Computed values

VMnSi₄ (C2/m, No. 12) by MACE-MPA-0 (machine-learned potential) -> heat of formation -0.41 eV atom⁻¹
rutile OsO₂, V_Os[0], 24-site supercell, μ_O at the O-rich limit by r²SCAN -> formation energy -1.07 eV
TiSnS3Se (P3m1), As substituting for Se, 1 in 4 by LDA (remark: doubtful) -> total magnetic moment per cell 0.000 Bohr magnetons, maximum spin magnetic moment on a single atom 0.000 Bohr magnetons
HfZrCN (P3m1), (11-20) surface, 4.8 Å film by GGA-PBEsol -> surface energy per unit area 3.09 J/m^2
ScGa₃Al₂N₆ (Cm, No. 8) by PET-OMat-S (machine-learned potential) -> volume 11.8 Å³/atom
(10-10) NiAs-type PtBi surface, 15.1 Å thick film by GGA-PBEsol -> average DOS within approximately ±0.2 eV of the Fermi level 0.575 states/eV per atom
Ge₇Si₅ (P3m1, No. 156), P_Si (site 5 of 5), P doping level: 5% by GGA-PBEsol (remark: doubtful: the moment doesn't fit the electron count, so bands are partly filled on this k-mesh) -> total magnetic moment per cell 0.604 Bohr magnetons, maximum spin magnetic moment on a single atom 0.032 Bohr magnetons
beta-BiI, Se_I (site 2 of 2), substitution level 1/12 by LDA (remark: doubtful) -> total magnetic moment per cell 0.000 Bohr magnetons, maximum spin magnetic moment on a single atom 0.000 Bohr magnetons
CdMgBr2I2 (Pmm2), S substituting for I (next to 2 Cd), 1 in 8 by LDA -> ΔE_sub 1.92 eV
Li₂AgSn₂, (001) surface slab, slab thickness of about 10 Å, indexed in the ordered cell, Li atoms nearest the surface replaced with Na by GGA-PBEsol (remark: doubtful) -> average DOS within approximately ±0.2 eV of the Fermi level 0.510 states/eV per atom
Sc3CdC (Pm-3m) by SCAN (remark: doubtful) -> average DOS within approximately ±0.4 eV of the Fermi level 0.773 states/eV per atom
Hf₂ZrTi₂N₅ (C2/m, No. 12), V_N[0] (next to 2 Hf, 2 Ti and 2 Zr), 30-atom supercell, referenced to the pure elements by r²SCAN -> formation energy 3.42 eV